MnPt(110) (P4/mmm) grown on MoTe$_{2}$(0001) (P6$_{3}$/mmc) | r²SCAN+rVV10 (remark: this method failed a lab check: work of separation) | work of separation 1.19 J/m²